{"formula": "V_O defect in the interface region of a-HfO2 on a-In3GaZn2O8", "case": "a-In3GaZn2O8 side, 0.7 Å from interface 2, local coordination 1 Hf + 3 In", "xc": "HISS", "remark": "one site in one model; not converged with the cell's size; a lower structure may be missing; the same calculation in HSE06 missed its lab check", "defect effective U parameter centered on charge state +1 [eV]": -0.91}
{"formula": "pyrrole adsorbed on bare Ir(111)", "case": "associative (non-dissociative) adsorption at 0.98 nm⁻²", "xc": "rev-vdW-DF2", "remark": "the same calculation in r2SCAN+rVV10 missed its lab check", "ΔE_ads (negative means binding) [eV]": -1.74}
{"formula": "bare C54-TiSi2(001)", "case": "surface Ti atom (bonded to 7 Si, and to Cl of the adsorbate; 0.1 Å above the adsorbate-free surface's top heavy atom) beside reacted AlMe2Cl (inserted into a surface bond), coverage 0.64 per nm²", "xc": "r2SCAN+rVV10", "remark": "the thin slab distorts; the surface is metastable, as it has a lower form; other products may be lower", "minimum Ti–Si bond length [Å]": 2.55, "longest Ti-Si bond distance [Å]": 2.83, "titanium–chlorine bond distance to the adsorbate [Å]": 2.47}
{"formula": "gas-phase dissociative ionization e⁻ + AlMe3(OMe2) → AlMe2(OMe2) + CH3⁺ + 2 e⁻", "xc": "PBE0-D3(BJ)//ωB97X-D3(BJ)", "remark": "not checked against measurements", "Eth (thermochemical, 0 K) [eV]": 13.52}
{"formula": "clean (0001) surface of ruthenium", "case": "1,3-diisopropylimidazol-2-ylidene adsorbed, surface cell area 1.01 nm²", "xc": "r2SCAN+rVV10", "remark": "crowded by its periodic images", "change in the surface-normal dipole moment per cell on adsorption, positive if its positive end is on the vacuum side [e Å]": 1.07, "ΔWF upon adsorption [eV]": -1.95, "zero-point correction to the adsorption energy, ΔE_ZPE [eV]": -0.09, "ΔS_ads^harm at 250 °C, 1 bar [J/(mol K)]": -227}
{"formula": "gaseous ScCl2(SMe)⁻", "case": "doublet, anion of: dichloro(methanethiolato)scandium", "xc": "ωB97X-D3(BJ)", "Hirshfeld spin population on the methanethiolato ligand": 0.02}
{"formula": "the reaction Mo(CH2CHCH2)Cp(CO)2* → Mo(CH2CHCH)Cp(CO)2* + H* on Mo(110)", "xc": "harmonic transition-state theory on optB88-vdW//rev-vdW-DF2", "remark": "the same calculation in rev-vdW-DF2 missed its lab check on barriers; it probably has a faster way to split", "log10 k_fwd (s⁻¹) at 200 °C": 6.9, "log10 k_fwd (s⁻¹) at 300 °C": 8.1, "log10 k_fwd (s⁻¹) at 400 °C": 9.0, "log10 of the reverse rate constant in s⁻¹ at 300 °C, per site at unit coverages": -2.7, "log10 of the reactive sticking coefficient at 300 °C": 0.0}
{"formula": "gas-phase dissociative ionization e⁻ + TaCl5(PMe3) → TaCl4(PMe3) + Cl⁺ + 2 e⁻", "xc": "B2GP-PLYP-D3(BJ)//ωB97X-D3(BJ)", "remark": "not checked against measurements", "Eth (thermochemical, 0 K) [eV]": 16.70}
{"formula": "amorphous InGaZnO4", "case": "O vacancy holding two H (charge +1; with a neutral H atom or a hole on O)", "xc": "HSE06 on r2SCAN geometries", "remark": "not checked against measurements; a learned potential made the glass; such forms are almost never the stable ones; some sites aren't minima in HSE06; most sites ionize in HSE06", "rms width of the whole ESR spectrum from In, Ga and H hyperfine splittings (mean of 5 sites) [mT]": 19.8, "σ of the entire EPR pattern (In, Ga and H hfs), min of 5 sites [mT]": 16.1, "greatest overall electron spin resonance rms line width due to In, Ga and H hyperfine structure among 5 sites [mT]": 25.8, "standard deviation (1σ) across 5 sites of the overall rms ESR linewidth from In, Ga and H hyperfine coupling [mT]": 3.9}
{"formula": "OH-terminated amorphous TiO2 (4.1 OH nm⁻²)", "case": "reaction O-[C4H12NSi]* + TiCl4 → O-TiCl3* + [C4H12NSi]Cl* at a full inhibitor layer of bis(dimethylamino)dimethylsilane (bound by SiMe2(NMe2)2 + H* → SiC4H12N* + C2H7N; 2.0 per nm²), 1.46 nm² surface unit cell, gas-phase pressure of 10 Pa", "xc": "transition-state theory on optB88-vdW//r2SCAN+rVV10", "remark": "not checked against measurements; one patch of a glass that a learned potential made; the product can fall back, so it assumes a further step that takes 1 s; with estimated vibrations", "log₁₀ of the net reaction rate per surface site (s⁻¹) at 150 °C, side reactions ignored": -6.7, "log₁₀ of the net reaction rate per surface site (s⁻¹) at 250 °C, side reactions ignored": -8.1, "log₁₀ of the net reaction rate per surface site (s⁻¹) at 350 °C, side reactions ignored": -8.9}
{"formula": "a-Si2N2O (NH2: 1.7 nm⁻², OH: 3.4 nm⁻², NH: 3.4 nm⁻²)", "case": "methylsilane adsorbed, 1.18 nm² surface unit cell, gas-phase pressure of 10 Pa", "xc": "transition-state theory on rev-vdW-DF2//r2SCAN+rVV10", "remark": "not checked against measurements; one patch of a glass that a learned potential made; the slab has a lower form", "common logarithm of the fraction of sites occupied by the intact molecule at equilibrium at 250 °C, disregarding reactions": -8.2}
{"formula": "MoN", "sg": "Pnma", "case": "Ru migration by the vacancy mechanism, on Mo's site, paired with a vacancy of Mo, axes b < c < a", "xc": "r²SCAN", "remark": "this method missed its lab check; the perfect host can distort, which makes this less sure; a lower path may be missing", "extrinsic diffusion activation energy (fixed vacancy concentration) [eV]": 2.39}